Simulation summary

the aluminum tin sulfide Al4SnS7 (space group Pmn2_1) (T = 300 K) was studied in r2SCAN, where its 100 × F_cubic/F_harmonic at classical thermal displacements equals 17, its percentage contribution of four-phonon processes to the scattering of heat-carrying phonons equals 8 and its percent of lattice heat conduction due to interband phonon tunneling equals 5.
Within r2SCAN, CuGeAsS (space group R3m) (at 600 K) is found to have a 100 × F_cubic/F_harmonic at classical thermal displacements of 25, a percentage contribution of four-phonon processes to the scattering of heat-carrying phonons of 24 and a percent of lattice heat conduction due to interband phonon tunneling of 2.
Al3O3(PO4) (space group R3m) (T = 600 K) was studied in r2SCAN, where its 100 × F_cubic/F_harmonic at classical thermal displacements equals 18, its percentage contribution of four-phonon processes to the scattering of heat-carrying phonons equals 21 and its percent of lattice heat conduction due to interband phonon tunneling equals 13.
nickel thiogallate (NiGa2S4) (space group P-3m1) (T = 300 K) was studied in r2SCAN+rVV10, where its 100 × F_cubic/F_harmonic at classical thermal displacements equals 17, its percentage contribution of four-phonon processes to the scattering of heat-carrying phonons equals 5 and its percent of lattice heat conduction due to interband phonon tunneling equals 0.00.
Within r2SCAN, MnGeO (space group Imm2) (T = 300 K) is found to have a 100 × F_cubic/F_harmonic at classical thermal displacements of 26, a percentage contribution of four-phonon processes to the scattering of heat-carrying phonons of 11 and a percent of lattice heat conduction due to interband phonon tunneling of 12.
γ′-gallium(II) selenide (T = 600 K) was studied in r2SCAN+rVV10, where its 100 × F_cubic/F_harmonic at classical thermal displacements equals 24, its percentage contribution of four-phonon processes to the scattering of heat-carrying phonons equals 17 and its percent of lattice heat conduction due to interband phonon tunneling equals 1.
Ba2ZnSbN (space group P2_1/m) (T = 600 K) was studied in r2SCAN+rVV10, where its 100 × F_cubic/F_harmonic at classical thermal displacements equals 29, its percentage contribution of four-phonon processes to the scattering of heat-carrying phonons equals 17 and its percent of lattice heat conduction due to interband phonon tunneling equals 14.
Within r2SCAN, the calcium vanadium nitride Ca5VN5 (space group Pbcm) (T = 300 K) is found to have a 100 × F_cubic/F_harmonic at classical thermal displacements of 14, a percentage contribution of four-phonon processes to the scattering of heat-carrying phonons of 5 and a percent of lattice heat conduction due to interband phonon tunneling of 15.
Within r2SCAN, BiPdSbO6 (space group P-31c) (T = 600 K) is found to have a 100 × F_cubic/F_harmonic at classical thermal displacements of 19, a percentage contribution of four-phonon processes to the scattering of heat-carrying phonons of 12 and a percent of lattice heat conduction due to interband phonon tunneling of 14.
Within r2SCAN, the yttrium copper fluoride YCuF5 (space group C2/c) (T = 300 K) is found to have a 100 × F_cubic/F_harmonic at classical thermal displacements of 20, a percentage contribution of four-phonon processes to the scattering of heat-carrying phonons of 24 and a percent of lattice heat conduction due to interband phonon tunneling of 25.
the cobalt nickel silicide CoNi3Si8 (space group Pm-3m) (T = 300 K) was studied in r2SCAN, where its 100 × F_cubic/F_harmonic at classical thermal displacements equals 14, its percentage contribution of four-phonon processes to the scattering of heat-carrying phonons equals 5 and its percent of lattice heat conduction due to interband phonon tunneling equals 2.
stillwellite-type strontium borophosphate (T = 300 K) was studied in r2SCAN, where its 100 × F_cubic/F_harmonic at classical thermal displacements equals 13, its percentage contribution of four-phonon processes to the scattering of heat-carrying phonons equals 21 and its percent of lattice heat conduction due to interband phonon tunneling equals 30.
Within r2SCAN+U, the copper nickel manganese oxide Cu2NiMn3O8 (space group R-3m) (T = 600 K) is found to have a 100 × F_cubic/F_harmonic at classical thermal displacements of 24, a percentage contribution of four-phonon processes to the scattering of heat-carrying phonons of 9 and a percent of lattice heat conduction due to interband phonon tunneling of 23.
Within r2SCAN, Ac4O2S3F2 (space group P-3m1) (T = 600 K) is found to have a 100 × F_cubic/F_harmonic at classical thermal displacements of 21, a percentage contribution of four-phonon processes to the scattering of heat-carrying phonons of 9 and a percent of lattice heat conduction due to interband phonon tunneling of 9.
Within r2SCAN, the potassium europium fluoride K2EuF6 (space group Immm) (T = 300 K) is found to have a 100 × F_cubic/F_harmonic at classical thermal displacements of 26, a percentage contribution of four-phonon processes to the scattering of heat-carrying phonons of 11 and a percent of lattice heat conduction due to interband phonon tunneling of 11.
LiMnPO4 (space group Cmcm) (at 600 K) was studied in r2SCAN+U, where its 100 × F_cubic/F_harmonic at classical thermal displacements equals 21, its percentage contribution of four-phonon processes to the scattering of heat-carrying phonons equals 17 and its percent of lattice heat conduction due to interband phonon tunneling equals 20.